## the aqueous cleavage of the Mo-O bond of MoO2(OH)-OMoO2OH (a cluster model of MoO3) by HF2⁻, 2 further explicit waters, etchant at 1 mol/L, a path on which the metal first binds the new group
r2SCAN-D4/SMD//B3LYP-D4 results
remark: this method missed its lab check; includes the metal's uptake of water; the metal may hold too few waters; forms with a further bridge, which can be much lower, were left out
Gibbs energy of the third intermediate relative to the separated reactants (with the bond whole and a new group other than water on the metal, 25 °C): -43.2 kJ/mol
Gibbs energy of the fourth transition state relative to the separated reactants (Mo-O breaks, 25 °C): -20.7 kJ/mol
Gibbs energy of the product complex relative to the separated reactants (25 °C): -45.3 kJ/mol

## polar orthorhombic (Pca21) HfO2 with Ti on 6.25% of the cation sites, (111) film at -2% biaxial strain, one quasi-random Hf30Ti2O64 cell, lowest unconstrained path found for polarization reversal in 32 formula units
r2SCAN+rVV10 results
remark: not checked against measurements
switching barrier: 26.6 meV per formula unit

## Cl transfer to the surface (SiCl4* → SiCl3* + Cl*) on the Si-terminated NbSi2(10-12) slab with a preadsorbed I layer of 5.2 atoms nm⁻², lateral cell area: 1.53 nm²
RPBE//rev-vdW-DF2 results
remark: the surface itself rearranges
energy of the transition state relative to the gas-phase reactant: 2.35 eV
energy of the transition state less that on the clean surface, both relative to the gas: 1.37 eV

## a free-standing (001) film of 6 cation layers cut from polar orthorhombic (Pca21) Hf0.5Zr0.5O2, polar axis c, Hf and Zr in alternate planes, 1×2 cell, with 2 × (OH⁻ added on the positive face and H⁺ added on the negative face), doped with 2 Dy for Hf and 1 O vacancy per 53 Å² cell, dopants in the outermost cation layer at the polarization's negative face
r2SCAN+rVV10 results
remark: not checked against measurements; includes a lasting rearrangement of the host
mean effective coordination number of Dy: 5.4
mean bond length of Dy: 2.243 Å
mean Bader charge of Dy: 2.10 e
shortest distance from Dy to Dy: 3.45 Å
shortest distance from Dy to O vacancy: 4.26 Å
mean change in the bond vectors far from the dopants: 0.01 Å

## clean InAs(001) with the β2(2×4) reconstruction, reaction Sb2(g) → Sb2* (adsorption of a growth species), lateral cell area of 2.96 nm²
rev-vdW-DF2//r2SCAN+rVV10 results
remark: not checked against measurements
adsorption energy (negative if bound): -1.60 eV

## water attack on the SiN_x model cluster Si(NH2)3-NH2 in the aqueous phase with rupture of the Si–N bond, in neat water with 2 additional explicit waters, associative route
LC-ωPBE-D3(BJ)/SMD//B3LYP-D4 results
remark: this method missed its lab check
Gibbs energy of the reactant complex relative to the separated reactants (25 °C): 15.1 kJ/mol
Gibbs energy of the first transition state relative to the separated reactants (Si-O forms, 25 °C): 79.9 kJ/mol
Gibbs energy of the intermediate relative to the separated reactants (adduct, 25 °C): -4.9 kJ/mol
Gibbs energy of the second transition state relative to the separated reactants (Si-N breaks, 25 °C): 0.8 kJ/mol
Gibbs energy of the product complex relative to the separated reactants (25 °C): -46.1 kJ/mol

## α-quartz GeO2, F-H pair (F_O–H_i), charge 0, C1 symmetry, atom: the defect's F, with 1 Ge and 1 H as neighbours
DFT (r2SCAN) results
bond angle Ge-F-H: 90 degrees

## transition state 1 of HF cleaving the Si-C bond between Si(OH)3 and CH3 in an organosilicate low-k dielectric cluster model, in water, 6 further explicit waters, etchant at 1 mol/L, associative path; at this point: Si-F forms and H transfer
B3LYP-D4/C-PCM results
Si-C distance (bond to the leaving group): 1.857 Å
magnitude of the imaginary frequency: 136 cm-1
Si-F distance (forming bond): 2.152 Å
angle between the forming bond and the bond to the leaving group: 84 degrees

## Ge dangling bond (backed by three O) with added OH near the interface of nitrided GeO2 on Ge(001), 5.1 Å from interface 1 on the amorphous GeO2 side
DFT (r2SCAN) results
remark: one site in one model; shallow levels aren't counted; a lower structure may be missing
stable charge across the gap of Ge: 0.00 e

## Ru [P63/mmc], randomly placed Ar atoms on Ru sites, 6.2 per 100 lattice sites, atoms at rest, averaged over directions
r2SCAN + Kubo-Greenwood on PBEsol geometries results
residual resistivity: 55.9 μΩ cm
residual resistivity per defect concentration: 8.9 μΩ cm per % of sites

## isolated Ti atom adsorbed at the B-type ledge of Pt(111) (triangular microfacet geometry)
RPBE results
remark: the adatom is metastable, as it's lower once it enters or rearranges the surface
energy at the step's foot relative to the terrace: -0.676 eV

## ordered Hf0.5Zr0.5O2 [Pc, #7], La-vacancy pair (La_Hf–V_O), polar orthorhombic phase, Hf and Zr in alternate (001) planes, charge -2, spin 1/2, on the O site with 2 Hf and 1 Zr at a mean 2.11 Å, about C1 symmetry, nucleus: O with 2 Hf at 2.12 to 2.23 Å and 2 Zr at 2.17 to 2.19 Å, 2.19 Å from the atom with the most spin
hybrid DFT (HSE06) results
isotropic ¹⁷O hyperfine coupling a: -5.83 MHz
axial ¹⁷O hyperfine coupling b (A∥ = a + 2b): -4.49 MHz
quadrupole coupling eQVzz/h of ¹⁷O: 1.02 MHz
field-gradient asymmetry η: 0.85
net spin on the atom (in its Voronoi cell): 0.058 electrons
net s spin on the atom (in its PAW sphere): 0.001 electrons

## Al(C2H5)2I adsorbed on Al/Cu-terminated η2-CuAl(001) (axes b < c < a)
detailed balance with unit sticking on r2SCAN+rVV10//rev-vdW-DF2 results
remark: the same calculation in rev-vdW-DF2 missed its lab check on binding energies
log10 of the desorption rate constant in s⁻¹ (200 °C): -3.3
log10 of the desorption rate constant in s⁻¹ (300 °C): 0.4
log10 of the desorption rate constant in s⁻¹ (400 °C): 2.9

## lone sodium (Na) atom on free-standing pristine graphene, lattice stretched 2% in both in-plane directions, at its adsorption site
r2SCAN+rVV10 results
Bader charge of Na: 0.93 e
shortest Na-C distance: 2.63 Å

## m-ZrO2, Ti-O pair (Ti_Zr–O_i), charge -2, atom: O with 3 Zr at 2.07 to 2.20 Å and 5 O at 2.38 to 2.63 Å, part of the defect
HSE06 ΔSCF on r2SCAN geometries results
remark: such values missed their lab check
core-level O 1s binding-energy shift (relative to the mean over O's sites in the perfect crystal): -1.36 eV

## gas-phase reaction Ti(CH3O)F3 + CH3OH → Ti(CH3O)2F2 + HF
ωB97X-D3(BJ) results
activation entropy at 298 K and 1 bar (from separated reactants, singlet path): -160.2 J/(mol K)
zero-point contribution to the activation enthalpy (from separated reactants, singlet path): -4.4 kJ/mol

## a-In–Ga–Zn–O with cation ratio In:Ga:Zn = 1:1:2, In atom (bonded to 6 O; 3.28 Å from the defect) at interstitial H (charge +1; as a hydroxyl; nearest metals Zn at 2.4 Å, In at 2.6 Å, In at 2.7 Å, Zn at 2.9 Å and Zn at 3.0 Å)
DFT (r2SCAN) results
remark: not checked against measurements; a learned potential made the glass; without the cell's charged background, about 0.2 eV higher per unit of positive charge; with the core hole its sign may differ
initial-state In 1s binding-energy shift (relative to its element's mean in the defect-free film): 0.24 eV
initial-state In 1s binding-energy shift (relative to the same atom without the defect): 0.08 eV

## reaction MoH2Cp2* → MoH2(cyclo[CCHCHCHCH])(Cp)* + H* on Mo/Si-terminated tetragonal MoSi2(110)
rev-vdW-DF2 results
remark: this method missed its lab check
activation barrier from the adsorbed reactant: 0.43 eV
energy of the transition state relative to the gas-phase reactant: -2.40 eV

## InGaZnO4 [P2/m], Ga on Zn's site next to a vacancy of In, with its cations ordered, on the In site with 6 O neighbours at a mean 2.19 Å, net spin 2 μB at charge +2 and 1 μB at charge +1
hybrid DFT (HSE06) results
remark: the same atoms are lower as another defect; such energies were too low in their lab check
vertical emission energy if radiative (electron capture at charge +2): 1.22 eV
vertical photoionization energy (hole release from charge +2): 1.80 eV

## Si nitride Si-N bond cleavage by OH⁻ (Si(NH2)3-NH2 cluster, aqueous phase), microsolvated with 1 extra H2O, 1 mol·L⁻¹ etchant, associative (via adduct)
PBE0-D3(BJ)/SMD//B3LYP-D4 results
remark: this method missed its lab check; a structure keeps a stray imaginary mode; with so few waters the separated reactants lie too high, so the etchant seems too reactive
Gibbs energy of the reactant complex relative to the separated reactants (25 °C): 20.4 kJ/mol

## pre-reactive complex for gas-phase ligand exchange between TiH2Cl2 and AlH3 to form TiH3Cl and AlH2Cl, calculated as a singlet
PBE0-D3(BJ)//ωB97X-D3(BJ) results
remark: not checked against measurements
enthalpy at 298 K relative to the separated reactants: -167.1 kJ/mol

## zinc blende AlN co-doped with 16.7% Ga and 16.7% Y on the cation sites, σ = 0, single SQS configuration, Al32Ga8Y8N48
HSE06 on r2SCAN+rVV10 geometries results
remark: not checked against measurements
highest filled level relative to the wurtzite phase's (aligned at the anions): -0.11 eV
lowest empty level relative to the wurtzite phase's (aligned at the anions): -0.22 eV

## Si(100)-(2×1), with one H on each dimer atom, after adding 5.1 HF per nm², one impact of a neutral 25 eV Ar atom, incident along the normal, aimed at a point 0.1 Å from the highest Si atom, on a line that passes 1.17 Å from H 1.0 Å above the top and 1.29 Å from H 0.5 Å above the top, slab at 0 K, depths below the host's highest atom, negative above it
r2SCAN molecular dynamics results
remark: one trajectory, not a mean
kinetic energy of the projectile (at 1.2 fs): 25.00 eV
kinetic energy of the projectile (at 7.1 fs): 24.78 eV
kinetic energy of the projectile (at 13.1 fs): 23.42 eV
kinetic energy of the projectile (at 19.1 fs): 19.40 eV
kinetic energy of the projectile (at 25.9 fs): 7.34 eV
kinetic energy of the projectile (at 27.2 fs): 5.06 eV

## nitrogen interstitial close to the amorphous HfO2/amorphous In3GaZn2O8 interface, 0.6 Å into the amorphous In3GaZn2O8 from interface 2, bonded to 2 O at charge +3, bonded to 2 Hf + 1 In + 1 O at charge -1
hybrid DFT (HSE06) results
remark: one site in one model
net spin moment (charge state +2): 1 μB
length of the N atom's shortest bond, to O (charge state +2): 1.312 Å
intrinsic atomic orbital (IAO) charge of the N atom (charge state +2): 0.01 e
largest Hirshfeld spin of one atom, on N (charge state +2): 0.43 μB

## rearranged configuration of a-SiO2 with free surface OH after HF adsorption at 5.5 molecules/nm², A = 1.45 nm² per surface cell
HSE06//r2SCAN+rVV10 results
remark: a rebuilt layer, which a real surface needn't reach; one patch of a glass that a learned potential made
shift of the vacuum level from the unmodified surface (against the potential deep in the slab): 0.58 eV

## Zr(CH3)F3 adsorbed on Al-terminated D023-ZrAl3(110)
rev-vdW-DF2 results
remark: this method missed its lab check
formation energy (against Zr(s), CH4(g), HF(g) and H2(g)): -6.28 eV

## a-In–Ga–Zn–O with cation ratio In:Ga:Zn = 2:1:3, O atom (neighbours Ga at 1.84 Å (which has 4 O), Ga at 1.86 Å (5 O), Zn at 1.92 Å (3 O); 2.78 Å from the defect) at interstitial H (charge -1; as H on metal; nearest metals Zn at 1.6 Å, Zn at 1.7 Å, Ga at 2.5 Å, Zn at 2.5 Å and Ga at 3.0 Å)
HSE06 on r2SCAN geometries results
remark: such values missed their lab check; a learned potential made the glass; usually not the lowest form at this charge
quadrupole coupling C_Q of ¹⁷O: -4.70 MHz
field-gradient asymmetry η: 0.63

## Al2O3/Al0.25Ga0.75N(0001), Ga dangling bond (backed by three N) with added OH (charge 0; 0.3 Å into the amorphous Al2O3 from the interface at the Ga face (0001) of Al0.25Ga0.75N; nearest its centre are O at 0.6 Å, H at 1.1 Å and Ga at 1.4 Å) in a stack
PBEsol on HSE06 geometries results
remark: atoms' shifts narrowly missed their lab check; one small model of the interface; the glass has partly ordered
initial-state O 1s binding-energy shift caused by the defect (one atom 3.0 Å from the defect's centre): -0.34 eV
initial-state O 1s binding-energy shift caused by the defect (one atom 3.1 Å from the defect's centre): -0.34 eV
initial-state Al 2p binding-energy shift caused by the defect (one atom 3.2 Å from the defect's centre): -0.03 eV
initial-state O 1s binding-energy shift caused by the defect (one atom 3.4 Å from the defect's centre): 0.11 eV
initial-state Ga 2p binding-energy shift caused by the defect (one atom 3.5 Å from the defect's centre): -0.05 eV
initial-state Al 2p binding-energy shift caused by the defect (one atom 3.5 Å from the defect's centre): 0.08 eV

## Cu2O [Pn-3m], S migration by the interstitial mechanism, path: the lowest for long-range travel, charge 0
DFT (PBEsol) results
remark: a rival form or path lies close; the supercell may bias an open shell's anisotropy; an unconfirmed saddle; depends on the cell's size; not checked against measurements
slope of the migration barrier with tensile biaxial strain in the (001) plane (minimum over orientations): -20 meV/%
slope of the migration barrier with tensile biaxial strain in the (001) plane (maximum over orientations): 83 meV/%
slope of the migration barrier with tensile strain under uniaxial stress along [110] (minimum over orientations): -38 meV/%
slope of the migration barrier with tensile strain under uniaxial stress along [110] (maximum over orientations): 32 meV/%

## HCHO* → HCO* + H* on Rh(100)
r2SCAN+rVV10//rev-vdW-DF2 results
remark: not checked against measurements
reaction energy (each species adsorbed separately): -0.64 eV

## amorphous In-Ga oxide (In:Ga = 3:1), In atom (bonded to 5 O at 2.04 to 2.44 Å), defect-free, quenched sample 8
DFT (r2SCAN) results
remark: such values missed their lab check, which had only other elements; a learned potential made the glass
quadrupole coupling C_Q of ¹¹⁵In: 222 MHz
field-gradient asymmetry η: 0.24

## an adlayer of Me-amd on Al-terminated Ni2Al3(10-11), 1.21 nm² cell, Me-amd: N,N'-dimethylacetamidinate
optB88-vdW//rev-vdW-DF2 results
remark: not checked against measurements; a forced packing, past saturation
mean formation energy per adsorbate (5.0 per nm², against CH4(g), NH3(g) and H2(g)): 3.51 eV